RbB5C (Pmc2_1) was studied in GW (G0W0 from r2SCAN), where its calculated band gap equals 2.31 eV. Within DFT-HSE06, delafossite AgTaN2 is found to have a calculated band gap of 1.77 eV.